Calculated properties

a-HfO2 functionalized with OH at 6.7 groups/nm², C atom (in CHF2; bonded to H and 2 F, and to O of the surface) of reacted CF2 (turned into CHF2 (with H from the slab, on Hf and O)), coverage 0.84 per nm² by PBEsol ΔSCF on r²SCAN+rVV10 geometries (remark: not checked against measurements; one small patch, and a learned potential made the glass; other products may be lower) → C 1s XPS peak shift in binding energy, referenced to C with 2 bonded F neighbours in CF2 vapour -3.30 eV
α-cristobalite SiO2(101) with 4.9 single silanols per nm², C atom (in C4H10GaO3; bonded to 2 H, O and C) of the adsorbed product of the step O-GaEt2* + O3 → O-GaEt(OOOEt)* (earlier: GaEt3 binds at O-H and loses Et as C2H6), coverage 0.61 per nm² by PBEsol ΔSCF on r²SCAN+rVV10 geometries (remark: not checked against measurements; the product may have lower forms) → C 1s binding energy shift relative to C bonded to 3 H and C in gas-phase GaEt3 0.98 eV